Calculated properties

crystal	space group	theory	total magnetic moment per atom [μB/atom]
CuB2O4	Pccn, orthorhombic	r2SCAN meta-GGA	0.00